First-principles data

Calculations on the reaction Ru(tmm)(CO)3 → Ru(tmm)(CO)2* + CO* (Ru(tmm)(CO)3 = tricarbonyl(trimethylenemethane)ruthenium) at a full inhibitor layer of HCOOH (bound by HCOOH → CHO2* + ½ H2; 7.6 per nm²) on bare ruthenium(0001) (supercell area 1.57 nm², p_gas = 10 Pa) with transition-state theory on rev-vdW-DF2//r2SCAN+rVV10 (remark: not checked against measurements; the inhibitors move aside, over an unknown barrier; with estimated vibrations) yield a log10(net TOF / s⁻¹) at 150 °C, without competing reactions of -23.0, a log10(net TOF / s⁻¹) at 250 °C, without competing reactions of -18.9 and a log10(net TOF / s⁻¹) at 350 °C, without competing reactions of -16.3.

Calculations on the reaction O-H* + MoCl5 → O-MoCl4* + HCl at a full inhibitor layer of butylphosphonic acid (bound by BuPO3H2 + OH* → PC4H10O3* + H2O; 3.4 per nm²), less one molecule per cell, on amorphous SiO2 with 4.1 OH per nm² (1.45 nm² cell, gas at 10 Pa) with transition-state theory on r2SCAN+rVV10 (remark: not checked against measurements; from a constrained structure, not a true saddle; one patch of a glass that a learned potential made; the separated products may be too high; the slab has a lower form; with estimated vibrations) yield a log10(net TOF / s⁻¹) at 250 °C, without competing reactions of -5.6, a log10(net TOF / s⁻¹) at 400 °C, without competing reactions of -3.0 and a log10(net TOF / s⁻¹) at 550 °C, without competing reactions of -2.5.

With transition-state theory on r2SCAN+rVV10, we obtain for the reaction [C4H4N]* + HfCp(NMe2)3 → NMe2* + [C4H4N]Hf(C5H5)(NMe2)2* (HfCp(NMe2)3 = (cyclopentadienyl)tris(dimethylamido)hafnium) at a full inhibitor layer of pyrrole (bound by pyrrole → C4H4N* + ½ H2; 4.0 per nm²), less one molecule per cell, on bare copper(111) (supercell area 1.48 nm², p_gas = 10 Pa) (remark: not checked against measurements; a product has no bond to the surface, and might desorb; from a constrained structure, not a true saddle; the product can fall back, so it assumes a further step that takes 1 s; with estimated vibrations) a log10(net TOF / s⁻¹) at 150 °C, without competing reactions of -2.7, a log10(net TOF / s⁻¹) at 250 °C, without competing reactions of -5.2 and a log10(net TOF / s⁻¹) at 350 °C, without competing reactions of -6.8.

With transition-state theory on r2SCAN+rVV10, we obtain for the reaction [C5H7O2]* + HfCp(OMe)3 → OMe* + [C5H7O2]Hf(C5H5)(OMe)2 (HfCp(OMe)3 = (cyclopentadienyl)trimethoxohafnium) at a full inhibitor layer of acetylacetone (enol) (bound by Hacac + NH2* → C5H7O2* + NH3; 3.4 per nm²) on amorphous Si3N4 with 4.3 NH2 and 4.3 NH per nm² (1.16 nm² cell, gas at 10 Pa) (remark: not checked against measurements; from a constrained structure, not a true saddle; its edge-sharing tetrahedra may be unusually reactive; one patch of a glass that a learned potential made; the final products' energy is unknown; the slab has a lower form; with estimated vibrations) a log10(net TOF / s⁻¹) at 150 °C, without competing reactions of -46.6, a log10(net TOF / s⁻¹) at 250 °C, without competing reactions of -38.7 and a log10(net TOF / s⁻¹) at 350 °C, without competing reactions of -33.4.

With transition-state theory on HSE06-D3(BJ)//r2SCAN+rVV10, we obtain for the reaction O-H* + MoCl5 → O-MoCl4* + HCl at a full inhibitor layer of aniline (bound by aniline + OH* → C6H6N* + H2O; 4.5 per nm²), less one molecule per cell, on amorphous Al2O3 with 7.2 OH per 100 Å² of surface (supercell area 1.11 nm², p_gas = 10 Pa) (remark: not checked against measurements; a surface atom is drawn up, over an unknown barrier; an unconfirmed saddle; one patch of a glass that a learned potential made; the slab has a lower form; with estimated vibrations) a log10(net TOF / s⁻¹) at 250 °C, without competing reactions of -12.8, a log10(net TOF / s⁻¹) at 400 °C, without competing reactions of -10.5 and a log10(net TOF / s⁻¹) at 550 °C, without competing reactions of -9.0.

With transition-state theory on ωB97M-V//r2SCAN+rVV10, we obtain for the reaction [C2H5S]* + HfCl4 → Cl* + [C2H5S]HfCl3 at a full inhibitor layer of ethanethiol (bound by EtSH + OH* → C2H5S* + H2O; 3.3 per nm²) on amorphous HfO2 with 6.7 OH per 100 Å² of surface (supercell area 1.19 nm², p_gas = 10 Pa) (remark: not checked against measurements; from a constrained structure, not a true saddle; in the adsorbed product the ligand only bridges to the surface; one patch of a glass that a learned potential made; the constraint may raise the top; the products lie above the transition state; with estimated vibrations) a log10(net TOF / s⁻¹) at 150 °C, without competing reactions of -0.7, a log10(net TOF / s⁻¹) at 250 °C, without competing reactions of 3.1 and a log10(net TOF / s⁻¹) at 350 °C, without competing reactions of 3.7.

Calculations on the reaction O-H* + Ru(tmm)(CO)3 → O-Ru(CO)3(tmm·H)* (Ru(tmm)(CO)3 = tricarbonyl(trimethylenemethane)ruthenium) at a full inhibitor layer of bis(dimethylamino)dimethylsilane (bound by SiMe2(NMe2)2 + H* → SiC4H12N* + C2H7N; 2.3 per nm²), less one molecule per cell, on hydroxylated monoclinic ZrO2(-111) facet bearing 4.5 bridging OH groups per square nanometer (supercell area 1.33 nm², p_gas = 10 Pa) with transition-state theory on r2SCAN+rVV10 (remark: not checked against measurements; the product can fall back, so it assumes a further step that takes 1 s; with estimated vibrations) yield a log10(net TOF / s⁻¹) at 150 °C, without competing reactions of -10.0, a log10(net TOF / s⁻¹) at 250 °C, without competing reactions of -10.7 and a log10(net TOF / s⁻¹) at 350 °C, without competing reactions of -11.1.

With transition-state theory on rev-vdW-DF2//r2SCAN+rVV10, we obtain for the reaction Hacac → acac* + H* (by O-H scission; Hacac = acetylacetone (enol)) on amorphous TiO2 with 4.1 OH per 100 Å² of surface (supercell area 1.46 nm², p_gas = 10 Pa) (remark: this method missed its lab check on sticking probabilities; no saddle was found; one patch of a glass that a learned potential made; the product can fall back, so it assumes a further step that takes 1 s) a log10(net TOF / s⁻¹) at 150 °C, without competing reactions of -2.9, a log10(net TOF / s⁻¹) at 250 °C, without competing reactions of -5.1, a log10(net TOF / s⁻¹) at 350 °C, without competing reactions of -6.6 and a log10(net TOF / s⁻¹) at 450 °C, without competing reactions of -7.7.